DFT results

GGA-PBEsol gives ErV$_2$ (space group P6/mmm) a density of 8.732 g/cm³, a mean distance to the nearest neighbour of 2.704 Å, a lattice constant a of 4.529 Å, a lattice constant c of 2.882 Å and a mean distance from the Er site to its 2 nearest neighbours of 2.882 Å.

GGA-PBEsol predicts that NbFe2B4 (space group Immm) has a density of 7.015 g/cm³, a mean distance to the nearest neighbour of 1.935 Å, a lattice constant a of 2.990 Å, a lattice constant b of 3.131 Å, a lattice constant c of 12.54 Å and a mean distance from the Nb site to its 12 nearest neighbours of 2.394 Å.